DFT results

crystal; symmetry; case; functional; shortest Cl-Nb distance [Å]; shortest Cl-C distance [Å]; distance of Cl from the nearest ideal C site (a vacated one) [Å]; distance of Cl from the nearest vacated Nb site [Å]
NbC; Fm-3m; Cl trapped at a vacancy of Nb, Cl next to 5 Nb and 9 C, host C displaced off the lattice sites; r²SCAN; 2.51; 2.79; 0.14; 2.1